Compound & Symmetry & Case & Theory & min. optical phonon freq. at Γ (imag. as negative) [cm⁻¹] \\
\hline
FePt3Ni2 & Cmmm & - & SevenNet-0 (machine-learned potential) & 76.69 \\
Ca$_5$Al$_4$Sn & P4/mmm & - & MACE-MPA-0 (machine-learned potential) & 60.82 \\
ordered Hg$_{0.5}$Cd$_{0.5}$S$_{0.5}$Te$_{0.5}$ & R3m & +2% biaxial strain in the (0001) plane & rev-vdW-DF2 & 16.23 \\
HfTiSi & P4/nmm & - & MACE-MPA-0 (machine-learned potential) & 92.87 \\